{"formula": "GaAlSb₂", "sg": "P-4m2", "case": "point defect N_Sb, chemically ordered alloy", "xc": "DD-RSH-CAM", "minimum N–Al interatomic distance in charge state -1 [Å]": 1.95, "off-center displacement of N (charge state -1) [Å]": 0.11, "minimum N–Al interatomic distance in charge state -2 [Å]": 1.83, "off-center displacement of N (charge state -2) [Å]": 0.80}